We ran PBEsol on r²SCAN+rVV10 geometries on an orthorhombic (Pca2_1) ZrO₂(111) ferroelectric capacitor with Ru(0001) electrodes at zero bias (6 cation planes thick, hcp Ru strained to fit the film, abrupt single-domain model, polarization counted from cubic fluorite, with 1/2 O added for each outermost cation at its top interface, at the bottom electrode) (remark: the same calculation in r2SCAN+rVV10 missed its lab check; includes any change in the interface's bonding) and found that its Δφ_Bn on switching P from pointing toward the electrode to pointing away from it is -0.19 eV. When a short-circuited Ta(111)/wurtzite Al₀.₈₆B₀.₁₄N(0001)/Ta(111) capacitor (8 cation planes, ordered alloy with the minority cation along zigzag chains, strained bcc Ta electrodes (film lattice), single ferroelectric domain) is calculated with LDA on r²SCAN+rVV10 geometries (remark: the same calculation in r2SCAN+rVV10 missed its lab check; an electrode reconstructed; an interface reacted; includes any change in the interface's bonding), the Δφ_Bn on switching P from pointing toward the electrode to pointing away from it is 0.37 eV. We ran PBEsol with a finer k-mesh on r²SCAN+rVV10 geometries on a shorted capacitor of polar (Pca21) Hf0.5Zr0.5O2 (111) between Ru(0001) electrodes (6 cation planes thick, ordered alloy, hcp Ru strained to fit the film, abrupt single-domain model, polarization counted from cubic fluorite, with Ge in place of all the outermost cations at its top interface, at the top electrode) (remark: the same calculation in r2SCAN+rVV10 missed its lab check; includes any change in the interface's bonding) and found that its Δφ_Bn on switching P from pointing toward the electrode to pointing away from it is 0.13 eV. We ran PBEsol with a finer k-mesh on r²SCAN+rVV10 geometries on an orthorhombic (Pca2_1) HfO₂(001) ferroelectric capacitor with W(110) electrodes at zero bias (8 cation planes thick, bcc W strained to fit the film, abrupt single-domain model, polarization counted from cubic fluorite, with 1/2 N added for each outermost cation at its top interface, at the top electrode) (remark: the same calculation in r2SCAN+rVV10 missed its lab check; includes any change in the interface's bonding) and found that its Δφ_Bn on switching P from pointing toward the electrode to pointing away from it is -0.06 eV. We ran PBEsol with a finer k-mesh on r²SCAN+rVV10 geometries on an orthorhombic (Pca2_1) Hf₀.₅Zr₀.₅O₂(001) ferroelectric capacitor with W(110) electrodes at zero bias (8 cation planes thick, ordered alloy, bcc W strained to fit the film, abrupt single-domain model, polarization counted from cubic fluorite, with 1/2 O removed and 1/2 N added for each outermost cation at its top interface, at the bottom electrode) (remark: the same calculation in r2SCAN+rVV10 missed its lab check; includes any change in the interface's bonding) and found that its Δφ_Bn on switching P from pointing toward the electrode to pointing away from it is -0.52 eV. We ran RPBE on r²SCAN+rVV10 geometries on a shorted capacitor of wurtzite Al0.67Sc0.33N (0001) between Pt(111) electrodes (8 cation planes thick, ordered alloy with zigzag chains of the rarer cation, fcc Pt strained to fit the film, abrupt single-domain model, with Ti in place of the metal of the electrode's first plane at its top interface, at the top electrode) (remark: the same calculation in r2SCAN+rVV10 missed its lab check; an electrode reconstructed; includes any change in the interface's bonding) and found that its Δφ_Bn on switching P from pointing toward the electrode to pointing away from it is -0.22 eV. We ran spin-polarized r²SCAN+rVV10 on geometries relaxed without spin on a zero-bias junction of FE Hf₀.₅Zr₀.₅O₂(001) (Pca2_1) with Ti-terminated TiN(111) on both sides (8 cation planes thick, ordered alloy, rock-salt TiN strained to fit the film, abrupt single-domain model, polarization counted from cubic fluorite, with Sc in place of all the outermost cations and 1/2 O removed for each outermost cation at its top interface, at the bottom electrode) (remark: the same calculation in r2SCAN+rVV10 missed its lab check; electrons in the film probably pin an interface's barrier; includes any change in the interface's bonding) and found that its Δφ_Bn on switching P from pointing toward the electrode to pointing away from it is 0.41 eV. We ran PBEsol on r²SCAN+rVV10 geometries on an orthorhombic (Pca2_1) ZrO₂(001) ferroelectric capacitor with Mo(110) electrodes at zero bias (8 cation planes thick, bcc Mo strained to fit the film, abrupt single-domain model, polarization counted from cubic fluorite, with 1 O added for each outermost cation at its top interface, at the top electrode) (remark: the same calculation in r2SCAN+rVV10 missed its lab check; includes any change in the interface's bonding) and found that its Δφ_Bn on switching P from pointing toward the electrode to pointing away from it is 0.19 eV. When a shorted capacitor of polar (Pca21) Hf0.5Zr0.5O2 (001) between Si-ended CoSi2(001) electrodes (10 cation planes thick, ordered alloy, fluorite-type CoSi2 strained to fit the film, abrupt single-domain model, polarization counted from cubic fluorite) is calculated with LDA on r²SCAN+rVV10 geometries (remark: the same calculation in r2SCAN+rVV10 missed its lab check; the electrode is strained by up to 5.1%; includes any change in the interface's bonding), the Δφ_Bn on switching P from pointing toward the electrode to pointing away from it is -0.04 eV. When a zero-bias junction of FE HfO₂(001) (Pca2_1) with Ti-terminated TiN(111) on both sides (8 cation planes thick, rock-salt TiN strained to fit the film, abrupt single-domain model, polarization counted from cubic fluorite, with 1/2 O removed for each outermost cation at its top interface, at the bottom electrode) is calculated with LDA on r²SCAN+rVV10 geometries (remark: the same calculation in r2SCAN+rVV10 missed its lab check; electrons in the film probably pin an interface's barrier; includes any change in the interface's bonding), the Δφ_Bn on switching P from pointing toward the electrode to pointing away from it is -0.24 eV. When a shorted capacitor of polar (Pca21) Hf0.5Zr0.5O2 (001) between Mo(110) electrodes (8 cation planes thick, ordered alloy, bcc Mo strained to fit the film, abrupt single-domain model, polarization counted from cubic fluorite, with Mo in place of all the outermost cations and 1 O added for each outermost cation at its top interface, at the top electrode) is calculated with RPBE on r²SCAN+rVV10 geometries (remark: the same calculation in r2SCAN+rVV10 missed its lab check; sensitive to spin; includes any change in the interface's bonding), the Δφ_Bn on switching P from pointing toward the electrode to pointing away from it is 0.33 eV. We ran PBEsol on r²SCAN+rVV10 geometries on a zero-bias junction of FE ZrO₂(001) (Pca2_1) with Ti-terminated TiN(111) on both sides (8 cation planes thick, rock-salt TiN strained to fit the film, abrupt single-domain model, polarization counted from cubic fluorite, with 1/2 O added and 1/2 H added for each outermost cation at its top interface, at the top electrode) (remark: the same calculation in r2SCAN+rVV10 missed its lab check; a band edge is near the Fermi level in r2SCAN+rVV10, so carriers may spill into the film; electrons in the film probably pin an interface's barrier; includes any change in the interface's bonding) and found that its Δφ_Bn on switching P from pointing toward the electrode to pointing away from it is 0.11 eV.